Compound, System, Theory, Remark, Result
the aqueous cleavage of the Si-O bond of Si(OSi(OH)3)F2-OSi(OH)3 (a cluster model of SiO2) by F⁻, "3 further explicit waters, etchant at 1 mol/L, associative path", PBE0-D3(BJ)/SMD//B3LYP-D4, this method missed its lab check, "Gibbs energy of the third intermediate relative to the separated reactants (adduct, 25 °C) 35.8 kJ/mol; Gibbs energy of the fourth intermediate relative to the separated reactants (adduct, 25 °C) 29.4 kJ/mol; Gibbs energy of the fifth intermediate relative to the separated reactants (adduct, 25 °C) 29.7 kJ/mol; Gibbs energy of the product complex relative to the separated reactants (25 °C) -9.1 kJ/mol"
fcc Rh(111) surface covered by a thin SiOCH layer quenched from the melt, "layer areal density 55 atoms/nm², average of 2 samples, 100 Å² in-plane cell", r2SCAN meta-GGA, not checked against measurements; a learned potential made the layer, fraction of reflected electrons that keep their in-plane wavevector 0.36; fraction of electrons reflected into another band 0.47
the asymmetric 44.4° grain boundary (1 -11 5)/(-1 -1 1) (Σ21) in fcc Ir, -, LAK + Landauer transport, the same calculation in r2SCAN missed its lab check, specific resistance 0.669 fΩ m²; mean electron reflection probability (incident from the (1 -11 5) grain) 58.2 %; mean electron reflection probability (incident from the (-1 -1 1) grain) 54.6 %; Landauer conductance per area 0.8427 ×10¹⁵ S/m²
amorphous oxide with a metal composition of In:Ga:Zn = 1:4:1, "In atom (neighbours O at 2.09, 2.17, 2.21, 2.31 and 2.32 Å; H at 1.86 Å; nearest metal Ga at 2.91 Å; 1.86 Å from the defect) at interstitial H (charge -1; as H on metal; nearest metals In at 1.9 Å, In at 2.0 Å, Zn at 2.8 Å, In at 2.9 Å and Ga at 3.2 Å)", HSE06 ΔSCF on r2SCAN geometries, "not checked against measurements; a learned potential made the glass; usually not the lowest form at this charge; without the cell's charged background, about 0.2 eV higher per unit of positive charge", core-level In 3d binding-energy shift (relative to its element's mean in the defect-free film) -0.07 eV